Simulation summary

## lime (CaO)
GW (G0W0 from PBEsol) results
calculated VBM–CBM gap: 6.01 eV
measured: band gap 7.0 eV (NaCl type, approximate value)

## CSi2 (No. 119)
AM05 results
calculated VBM–CBM gap: 0.00 eV

## Sr (Fm-3m)
HSEsol results
remark: doubtful: the step to a band edge, which was taken from another method's bands, may not hold here
calculated VBM–CBM gap: 0.00 eV
measured: band gap 0 eV (fcc, a metal, no gap)

## B2PSb (No. 160)
rev-vdW-DF2 results
calculated VBM–CBM gap: 0.45 eV